With r2SCAN with spin–orbit coupling, we obtain for WCoB in Pnma (remark: The undoped crystal's own electrons and holes change the coefficient by 10 μV/K or more up to 10²¹ per cm³ at 300 K, up to 10²¹ at 600 K and up to 10²¹ at 900 K, and the second set's often at heavier doping and lower temperature too. Those values, of which some even have their sign reversed, hang on the overlap, and on giving electrons and holes the same relaxation time. r2SCAN can close a real gap. HSE06 gives these bands no gap) an a-axis electrical conductivity per relaxation time σ/τ of the undoped material at 300 K of 46 ×10¹⁸ per Ω m s, an a-axis electrical conductivity per relaxation time σ/τ of the undoped material at 600 K of 52 ×10¹⁸ per Ω m s, an a-axis electrical conductivity per relaxation time σ/τ of the undoped material at 900 K of 60 ×10¹⁸ per Ω m s, an undoped electrical conductivity over relaxation time along the b axis at 300 K of 99 ×10¹⁸ per Ω m s, an undoped electrical conductivity over relaxation time along the b axis at 600 K of 100 ×10¹⁸ per Ω m s and an undoped electrical conductivity over relaxation time along the b axis at 900 K of 110 ×10¹⁸ per Ω m s.
With r2SCAN with spin–orbit coupling, we obtain for pyrite-type SiAs2 (remark: The undoped crystal's own electrons and holes change the coefficient by 10 μV/K or more up to 10²¹ per cm³ at 300 K, up to 10²¹ at 600 K and up to 10²¹ at 900 K, and the second set's often at heavier doping and lower temperature too. Those values hang on the overlap, and on giving electrons and holes the same relaxation time. r2SCAN can close a real gap. HSE06 gives these bands no gap) an electrical conductivity per relaxation time σ/τ of the undoped material at 300 K of 190 ×10¹⁸ per Ω m s, an electrical conductivity per relaxation time σ/τ of the undoped material at 600 K of 190 ×10¹⁸ per Ω m s and an electrical conductivity per relaxation time σ/τ of the undoped material at 900 K of 190 ×10¹⁸ per Ω m s.